Calculated properties

LAK predicts that O_i in an m-HfO2(010) stack with W(110) electrodes on both sides (interface 2, 10.2 Å between the defect and the outermost electrode plane, in m-phase HfO2, 9.4·10¹³ cm⁻²) (remark: one site in one model) has a charge state q(E_F = E_F,electrode) of -2 e, a number of electrons the electrode gains from the defect, from Bader analysis of -0.58 and a net Bader charge of the O atom of -1.34 e.

DFT (r2SCAN) gives a vacancy on an O site in a stack of m-HfO2(001) with TiN(111) electrodes on both sides (3-fold Hf-coordinated site in m-HfO2, 8.4 Å from the electrode's outermost plane at interface 1, 6.3×10¹³ cm⁻²) (remark: one site in one model) a charge state q(E_F = E_F,electrode) of 0.00 e, a number of electrons the electrode gains from the defect, from Bader analysis of 0.01 and a shortest distance across the vacancy, Hf-Hf of 3.28 angstrom.

LAK gives an O vacancy in a stack of monoclinic ZrO2(010) between TiN(001) electrodes (9.8 Å from the electrode's outer plane at interface 1, in the monoclinic ZrO2, at a site bonded to 3 Zr, 9.2×10¹³ per cm²) (remark: one site in one model) a charge state q(E_F = E_F,electrode) of 0.00 e and a number of electrons the electrode gains from the defect, from Bader analysis of 0.00.

LAK predicts that Hf-site Al in O-enriched Mo(110)/m-HfO2(010)/Mo(110) (+5.6 O/nm²) (7-fold O-coordinated site in m-HfO2, 10.6 Å from the electrode's outermost plane at interface 2, 9.4×10¹³ cm⁻²) (remark: one site in one model) has a charge state q(E_F = E_F,electrode) of -1 e, a number of electrons the electrode gains from the defect, from Bader analysis of -0.38 and a net Bader charge of the Al atom of 2.60 e.

LAK predicts that La substituting for Si in a stack of amorphous SiO2 sandwiched between Mo(110) electrodes, with 1.8 nm⁻² of excess O (8.7 angstrom from the electrode's outer atomic plane at interface no. 1, inside non-crystalline SiO2, bonding partners 4 O, 8.9×10¹³ per square centimetre) (remark: one site in one model) has a charge state q(E_F = E_F,electrode) of -1 e, a number of electrons the electrode gains from the defect, from Bader analysis of -0.47 and a net Bader charge of the La atom of 2.21 e.